hydroxyl-terminated wurtzite ZnO(0001) with bridging OH at a surface density of 5.6 nm⁻², Zr atom (in C9H17N2Zr; bonded to 2 N and 5 C, and to 2 O of the surface) of the adsorbed product of the step O-H* + ZrCp(NMe2)3 → O-Zr(C5H5)(NMe2)2* + HNMe2, coverage 0.92 per nm² by r2SCAN+rVV10 (remark: the slab has an unscreened polarization field; the product may have lower forms) → minimum bond distance r_min(Zr–N) 2.43 Å, Zr-N bond length (max) 2.46 Å, minimum bond distance r_min(Zr–C) 2.58 Å, Zr-C bond length (max) 2.61 Å, d_min(Zr_ads–O_surf) 1.87 Å, longest Zr–O bond length to the surface 2.06 Å
bare GaAs(110) surface, Zr atom (bonded to 4 N, and to As of the surface) of intact adsorbed Zr(NMe2)4, coverage 0.74 per nm² by r2SCAN+rVV10 → minimum bond distance r_min(Zr–N) 2.02 Å, Zr-N bond length (max) 2.26 Å, Zr–As(surf) bond length 2.88 Å, height z (z = 0 at the top heavy atom of the adsorbate-free surface) 2.4 Å
bare Ge(100) in the p(2×2) buckled-dimer reconstruction, Zr atom (in C9H17N2Zr; bonded to 2 N and 5 C, and to Ge of the surface) of the adsorbed product of the step ZrCp(NMe2)3 → Zr(C5H5)(NMe2)2* + NMe2*, coverage 0.78 per nm² by r2SCAN+rVV10 (remark: the product may have lower forms) → minimum bond distance r_min(Zr–N) 2.01 Å, Zr-N bond length (max) 2.32 Å, minimum bond distance r_min(Zr–C) 2.49 Å, Zr-C bond length (max) 2.54 Å, Zr–Ge(surf) bond length 2.71 Å, height z (z = 0 at the top heavy atom of the adsorbate-free surface) 1.7 Å
bare m-ZrO₂(1̄11) surface, Zr atom (bonded to 4 N, and to 2 O of the surface) of intact adsorbed Zr(NEtMe)4, coverage 0.75 per nm² by r2SCAN+rVV10 → minimum bond distance r_min(Zr–N) 2.08 Å, Zr-N bond length (max) 2.33 Å, d_min(Zr_ads–O_surf) 2.16 Å, longest Zr–O bond length to the surface 2.42 Å, height z (z = 0 at the top heavy atom of the adsorbate-free surface) 1.7 Å